Computed values

compound & space group & case & method & remark & result \\
\hline
TiP2O6F2 & P-3m1 & - & HSE06+D3 & - & cell volume per atom 12.9 Å³ per atom \\
CuGa2PSe2 & I-4m2 & - & HSE06 & - & calculated Eg 1.31 eV \\
Sn3Ge12Si & P3m1 & - & PBEsol & - & enthalpy of formation 0.06 eV/atom \\
Ta3NbC4 & Fmm2 & - & PBEsol & - & cell volume per atom 11.3 Å³ per atom \\
C16H11BrO & P21/c & at a pressure of 1 GPa & HSE06+D3 & - & calculated Eg (direct) 2.664 eV; hole effective mass mh* harmonically averaged over directions 3.434 m_0 \\
CdTl4P4Se & R3m & +2.4% uniaxial strain along [1-100] & SevenNet-0+D3(BJ) (machine-learned potential) & - & cell volume per atom 28.3 Å³ per atom \\
chalcopyrite magnesium germanium diphosphide & - & under biaxial strain of +3% in the (001) plane & PET-OMat-S (machine-learned potential) & - & energy difference ΔE with respect to the unstrained lattice 8.807 meV/atom; mean in-plane stress (negative in compression) 1.769 GPa \\
Au2CuIn & I-4m2 & - & r2SCAN-L & - & calculated Eg 0.00 eV \\
Fe5 Si1 & P-3m1 & +1% biaxial strain parallel to (0001), zero out-of-plane strain & LDA & - & average DOS within approximately ±0.2 eV of the Fermi level 0.984 states/eV per atom; electron spin polarization in an energy window around EF 3.73 %; maximum spin magnetic moment on a single atom 2.291 Bohr magnetons \\
barium zinc oxide & P3121 & -1% [0001] uniaxial strain & HSE06 & - & mean ε_trans 0.314 % \\
Au1 Cl6 Cu1 K2 & I4/mmm & under biaxial strain of +0.5% in the (001) plane & r²SCAN & - & cell volume per atom 25.9 Å³ per atom \\
Ag4 Sn1 Te4 & I-42m & - & PET-OMat-S (machine-learned potential) & without LO-TO splitting & highest Γ-point phonon frequency 137 cm⁻¹ \\